Calculated properties

crystal & system & theory & remark & result \\
\hline
aqueous cleavage of the Si-Si bond of Si(OH)3-SiH2CH3 (a cluster model of carbon-doped silicon) by water & 3 additional explicit water molecules, pure water, associative mechanism & ωB97M-V/C-PCM//B3LYP-D4 & this method missed its lab check & free energy of the pre-reaction complex with respect to the isolated reactants at 25 °C 17.7 kJ mol⁻¹; ΔG_TS1 vs. isolated reactants (Si–O bond making plus 3 H transfers, T = 25 °C) 114.7 kJ mol⁻¹; G_rel of the intermediate (adduct, 25 °C, separated reactants as reference) 55.7 kJ mol⁻¹; ΔG(25 °C) for separated reactants → TS2 (4 H transfers accompanying Si–Si cleavage) 130.2 kJ mol⁻¹; G_rel of the product complex (25 °C, reference: infinitely separated reactants) -102.3 kJ mol⁻¹ \\
hydrolysis of the Si–O bond in the SiO2 cluster model SiF3-OSi(OH)3 by H2O in aqueous solution & 4 additional explicit water molecules, pure water, associative mechanism & PBE0-D3(BJ)/SMD//B3LYP-D4 & this method missed its lab check & free energy of the pre-reaction complex with respect to the isolated reactants at 25 °C 9.1 kJ mol⁻¹; ΔG(INT1, adduct) at 25 °C relative to separated reactants 4.7 kJ mol⁻¹; G(TS2) − G(separated reactants) for H transfer at 25 °C 6.8 kJ mol⁻¹; Gibbs free energy of the second intermediate (adduct) relative to the separated reactants at 25 °C -1.3 kJ mol⁻¹; free energy of the third activated complex (H transfer) relative to the sum of the individual reactant free energies at 25 °C 24.8 kJ mol⁻¹; Gibbs free energy of the third intermediate (adduct) relative to the separated reactants at 25 °C 20.5 kJ mol⁻¹ \\
aqueous oxidation of the Ge-Ge bond of GeH3-GeH3 (a cluster model of germanium) by H2O2 with NH3 & one-step oxidation by 1 molar preassociated etchant with 3 added explicit waters & LC-ωPBE-D3(BJ)/SMD//B3LYP-D4 & this method missed its lab check & free energy of the pre-reaction complex with respect to the isolated reactants at 25 °C 24.9 kJ mol⁻¹; Gibbs energy barrier ΔG‡ from separated reactants, Ge-Ge and O-O rupture with 2 Ge-O bonds formed, 25 °C 171.8 kJ mol⁻¹; G_rel of the product complex (25 °C, reference: infinitely separated reactants) -318.2 kJ mol⁻¹ \\
aqueous reaction between the NH2O⁻ anion and SiH2(SiH3)-H (a cluster analogue of silicon) that breaks the Si–H bond & 3 additional explicit water molecules, 1 M etchant, associative mechanism & DLPNO-CCSD(T)/CBS//B3LYP-D4 plus ωB97M-V/SMD solvation & this method missed its lab check & free energy of the pre-reaction complex with respect to the isolated reactants at 25 °C 24.6 kJ mol⁻¹; ΔG of TS1 for Si-O bond formation at 25 °C with respect to the separate reactants 33.5 kJ mol⁻¹; G_rel of the intermediate (adduct, 25 °C, separated reactants as reference) 10.2 kJ mol⁻¹; free energy of the second transition state (Si–H bond breaking and hydrogen transfer) with respect to the isolated reactants at 25 °C 78.0 kJ mol⁻¹; G_rel of the product complex (25 °C, reference: infinitely separated reactants) -53.4 kJ mol⁻¹ \\
aqueous oxidation of the Si-H bond of SiH(GeH3)2-H (a SiGe cluster model) by H2O2 with HCl & one-step oxidation by 1 molar preassociated etchant with 3 added explicit waters & PBE0-D3(BJ)/SMD//B3LYP-D4 & this method missed its lab check & free energy of the pre-reaction complex with respect to the isolated reactants at 25 °C 30.6 kJ mol⁻¹; free-energy barrier relative to infinitely separated reactants, Si-O forms, H-O forms, Si-H breaks, O-O breaks, H transfer, 25 °C 118.6 kJ mol⁻¹; G_rel of the product complex (25 °C, reference: infinitely separated reactants) -401.1 kJ mol⁻¹ \\
aqueous hydrolysis of the silicon model compound SiH2(SiH3)-SiH3 at the Si-Si bond & 1 further explicit water, in pure water, direct path with no adduct & ωB97M-V/SMD//B3LYP-D4 & this method missed its lab check & free energy of the pre-reaction complex with respect to the isolated reactants at 25 °C 20.3 kJ mol⁻¹; ΔGTS (relative to separated reactants, Si-O formation, Si-Si cleavage, H transfer, T = 25 °C) 158.5 kJ mol⁻¹; G_rel of the product complex (25 °C, reference: infinitely separated reactants) -44.4 kJ mol⁻¹ \\
aqueous-phase rupture of the Ti–N linkage in Ti(OH)3-NH2, a molecular model of surface-oxidised titanium nitride, by H2O2 whose O–O bond stays unbroken & explicit solvation by 3 further H2O, 1 mol dm⁻³ etchant, mechanism in which the metal first coordinates the new ligand & LC-ωPBE-D3(BJ)/SMD//B3LYP-D4 & this method missed its lab check; includes the metal's uptake of water; the metal may hold too few waters & free energy of the pre-reaction complex with respect to the isolated reactants at 25 °C -3.4 kJ mol⁻¹; G_rel of the 1st intermediate (intact bond, new metal-bound group other than H2O, T = 25 °C, referenced to separated reactants) -1.7 kJ mol⁻¹; free energy of the second transition state (2 hydrogen transfers) with respect to the isolated reactants at 25 °C 18.6 kJ mol⁻¹; fourth transition-state free energy with respect to infinitely separated reactants (titanium–nitrogen bond cleavage, 25 °C) -3.1 kJ mol⁻¹ \\
aqueous NbO(OH)2-ONbO(OH)2 + HF reaction (Nb–O cleavage, Nb2O5 cluster model) & explicit solvation by 3 further H2O, 1 mol dm⁻³ etchant, mechanism in which the metal first coordinates the new ligand & r2SCAN-D4/SMD//B3LYP-D4 & this method missed its lab check; includes the metal's uptake of water; the metal may hold too few waters; forms with a further bridge, which can be much lower, were left out & free energy of the pre-reaction complex with respect to the isolated reactants at 25 °C -28.2 kJ mol⁻¹; activation free energy ΔG‡ from the isolated reactants to TS1 at 25 °C (H transfer with formation of the Nb-F bond) -16.5 kJ mol⁻¹; ΔG(separated reactants → intermediate) at 25 °C, with the bond still intact and a new ligand other than water on the metal -61.1 kJ mol⁻¹; free energy of the second transition state (Nb–O bond breaking) relative to the isolated reactants at 25 °C -29.8 kJ mol⁻¹; G_rel of the product complex (25 °C, reference: infinitely separated reactants) -39.2 kJ mol⁻¹ \\
the aqueous cleavage of the Si-Si bond of SiHF-Si on an edge of a ten-atom cage cut from silicon and capped with H, as on a (100) face (a cluster model of silicon) by acid hydrolysis with H3O⁺ & 3 further explicit waters, etchant at 1 mol/L, associative path & ωB97M-V/SMD//B3LYP-D4 & this method missed its lab check; probably too high, as the hydronium must stay beside the bond & free energy of the pre-reaction complex with respect to the isolated reactants at 25 °C 36.4 kJ mol⁻¹; ΔG_TS1 vs. isolated reactants (Si–O bond making plus 2 H transfers, T = 25 °C) 129.7 kJ mol⁻¹; G_rel of the intermediate (adduct, 25 °C, separated reactants as reference) 122.4 kJ mol⁻¹; ΔG(25 °C) for separated reactants → TS2 (2 H transfers accompanying Si–Si cleavage) 147.3 kJ mol⁻¹; G_rel of the product complex (25 °C, reference: infinitely separated reactants) -33.0 kJ mol⁻¹ \\
SiH(SiH3)2-H + HO2⁻ reaction (aqueous Si-H oxidation, cluster model of Si) & stepwise oxidation mechanism, 2 additional explicit waters, etchant concentration 1 mol/L & ωB97M-V/SMD//B3LYP-D4 & this method missed its lab check & free energy of the pre-reaction complex with respect to the isolated reactants at 25 °C 28.2 kJ mol⁻¹; ΔG of TS1 for Si-O bond formation at 25 °C with respect to the separate reactants 31.9 kJ mol⁻¹; G_rel of the intermediate (adduct, 25 °C, separated reactants as reference) 26.6 kJ mol⁻¹; G_rel of the product complex (25 °C, reference: infinitely separated reactants) -408.9 kJ mol⁻¹ \\
Zn–O cleavage by HF(aq) in Zn(OH)(H2O)2–OGa(OH)2(H2O) (In, Ga, Zn or Sn oxide model cluster, e.g. for IGZO or ITO) & explicit solvation by 3 further H2O, 1 mol dm⁻³ etchant, mechanism in which the metal first coordinates the new ligand & LC-ωPBE-D3(BJ)/SMD//B3LYP-D4 & this method missed its lab check; includes the metal's uptake of water; the metal may hold too few waters; forms with a further bridge, which can be much lower, were left out & free energy of the pre-reaction complex with respect to the isolated reactants at 25 °C -33.8 kJ mol⁻¹; ΔG of TS1 for Zn-F bond formation at 25 °C with respect to the separate reactants -11.3 kJ mol⁻¹; free energy of the second transition state (Zn–O bond breaking) relative to the isolated reactants at 25 °C 0.1 kJ mol⁻¹ \\
the aqueous cleavage of the Si-Ge bond of SiH2(GeH3)-GeH3 (a cluster model of SiGe) by HF & 4 further explicit waters, etchant at 1 mol/L, associative path & PBE0-D3(BJ)/SMD//B3LYP-D4 & this method missed its lab check & free energy of the pre-reaction complex with respect to the isolated reactants at 25 °C 25.9 kJ mol⁻¹; ΔG_TS1 vs. isolated reactants (Si–F bond making plus 2 H transfers, T = 25 °C) 73.0 kJ mol⁻¹; ΔG(INT1, adduct) at 25 °C relative to separated reactants 69.2 kJ mol⁻¹; G_rel of the product complex (25 °C, reference: infinitely separated reactants) -15.0 kJ mol⁻¹ \\
the aqueous cleavage of the Si-N bond of Si(OH)3-N(CH3)SiH3 (a cluster model of SiCN) by OH⁻ & 3 further explicit waters, etchant at 1 mol/L, associative path & PBE0-D3(BJ)/SMD//B3LYP-D4 & this method missed its lab check & free energy of the pre-reaction complex with respect to the isolated reactants at 25 °C -16.2 kJ mol⁻¹; ΔG of TS1 for Si-O bond formation at 25 °C with respect to the separate reactants 52.1 kJ mol⁻¹; ΔG(INT1, adduct) at 25 °C relative to separated reactants 27.1 kJ mol⁻¹; G(TS2) − G(separated reactants) for H transfer at 25 °C 43.6 kJ mol⁻¹; Gibbs free energy of the second intermediate (adduct) relative to the separated reactants at 25 °C 28.3 kJ mol⁻¹; free energy at 25 °C of the third activated complex (cleavage of the Si-N bond) with the separated reactants taken as zero 38.6 kJ mol⁻¹ \\
reaction of the F⁻ anion with the silicon nitride model compound SiF3-NHSi(NH2)3 to break the Si–N bond under aqueous conditions & 3 additional explicit water molecules, 1 M etchant, associative mechanism & ωB97M-V/C-PCM//B3LYP-D4 & this method missed its lab check & free energy of the pre-reaction complex with respect to the isolated reactants at 25 °C 29.6 kJ mol⁻¹; ΔG of TS1 for Si-F bond formation at 25 °C with respect to the separate reactants 45.9 kJ mol⁻¹; ΔG(INT1, adduct) at 25 °C relative to separated reactants -22.0 kJ mol⁻¹; Gibbs free energy change ΔG on going from the separated reactants to the second TS (Si–O bond formation) at 25 °C 14.6 kJ mol⁻¹; Gibbs free energy of the second intermediate (adduct) relative to the separated reactants at 25 °C 9.5 kJ mol⁻¹; free energy of the third activated complex (H transfer) relative to the sum of the individual reactant free energies at 25 °C 13.3 kJ mol⁻¹ \\
aqueous cleavage of the Si-Si bond of Si(NH2)3-SiH3 (a cluster model of silicon-rich nitride) by water & 3 additional explicit water molecules, pure water, associative mechanism & ωB97M-V/C-PCM//B3LYP-D4 & this method missed its lab check & free energy of the pre-reaction complex with respect to the isolated reactants at 25 °C 23.7 kJ mol⁻¹; activation free energy ΔG‡ from the isolated reactants to TS1 at 25 °C (H transfer with formation of the Si-O bond) 79.7 kJ mol⁻¹; ΔG(INT1, adduct) at 25 °C relative to separated reactants 3.1 kJ mol⁻¹; G_rel of the second TS (Si–Si bond rupture, 25 °C, zero at the isolated reactants) 49.9 kJ mol⁻¹; free energy of intermediate 2, with the bond cleaved and a new group on the centre, relative to the isolated reactants at 25 °C 22.4 kJ mol⁻¹; free energy of the third activated complex (H transfer) relative to the sum of the individual reactant free energies at 25 °C 36.9 kJ mol⁻¹ \\
aqueous AlCl2(H2O)-NH2 + OH⁻ reaction (Al–N cleavage, AlN cluster model) & microsolvated by 3 additional H2O, c(etchant) = 1 mol/L, bond hydrolysis & DLPNO-CCSD(T)/CBS//B3LYP-D4 plus ωB97M-V/SMD solvation & this method missed its lab check; includes the metal's uptake of water; the metal may hold too few waters & free energy of the pre-reaction complex with respect to the isolated reactants at 25 °C -56.6 kJ mol⁻¹; ΔG(separated reactants → TS) at 25 °C for Al–N rupture -29.3 kJ mol⁻¹; G_rel of the product complex (25 °C, reference: infinitely separated reactants) -54.6 kJ mol⁻¹ \\